## beta-W-type Nb3In, copper replacing niobium, on 1 of 24 sublattice sites
r2SCAN results
density of states within about 0.4 eV of the Fermi level: 1.016 states/eV per atom

## MgCdS2 (Pna21), (010) surface, 12.2 Å film
PBEsol results
electron affinity: 3.93 eV

## HfPt8 (#139), neutral platinum vacancy defect (next to 2 Hf and 10 Pt), 27-atom simulation cell
r²SCAN-L results
density of states within about 0.4 eV of the Fermi level: 0.795 states/eV per atom

## BiRhF6 (#148), hafnium replacing bismuth, on 1 of 4 sublattice sites
MS-B86bl results
net spin moment of the cell: 1 μB
largest spin moment on one atom: 0.283 μB

## ordered Cd0.875Zn0.125S (#38), indium replacing cadmium (site 2 of 5), on 1 of 14 sublattice sites
SevenNet-0 (machine-learned potential) results
substitution energy: -0.16 eV

## Ba2N2F (#15), (010) surface plane, t_film = 4.1 Å
PBEsol results
surface energy: 0.63 J/m2

## MnFeS3 (#11), (010) surface plane, t_film = 11.3 Å
PBEsol results
remark: doubtful
work function: 5.33 eV

## ordered Ba0.5Sr0.5Cl2 (#166)
rMS-RPBEl results
mean electron mass: 0.99 m_e